DFT results

| Crystal | System | Functional | out-of-plane translational kinetic energy of the GeH$_2$ group at time 16.19 fs [eV] | out-of-plane translational kinetic energy of the GeH$_2$ group at time 31.59 fs [eV] | out-of-plane translational kinetic energy of the GeH$_2$ group at time 53.59 fs [eV] | out-of-plane translational kinetic energy of the GeH$_2$ group at time 91.53 fs [eV] | out-of-plane translational kinetic energy of the GeH$_2$ group at time 146.98 fs [eV] | out-of-plane translational kinetic energy of the GeH$_2$ group at time 196.54 fs [eV] |
|---|---|---|---|---|---|---|---|---|
| Si0.5Ge0.5(100)-(2×1), with one H on each dimer atom, then modified (added HCl: 2.4 per nm²) | recoil ejection of GeH2 from the surface, kick along the outward normal to the group GeH2 as a whole, which has 2 Ge-Ge bonds to the surface and whose Ge lies 3.11 Å below the highest atom, 1.22 nm² cell at 0 K, one trajectory after a recoil of 5.174 eV | r2SCAN molecular dynamics | 4.19 | 2.75 | 1.25 | 0.37 | 0.38 | 0.36 |